DFT results

Ge8S3SeTe4 (P1), neutral vacant tellurium site (Va_Te) (site 3 of 4), relative to the pure elements, supercell of 32 atoms | GGA-PBEsol | defect formation energy 1.91 eV
As4Fe2HfNi2Zr7 (Cm) | r²SCAN | density 7.927 g/cm³ | mean distance to the nearest neighbour 2.537 Å | lattice constant a 10.68 Å | lattice constant b 7.404 Å | lattice constant c 7.662 Å | β of the conventional cell 111.5 °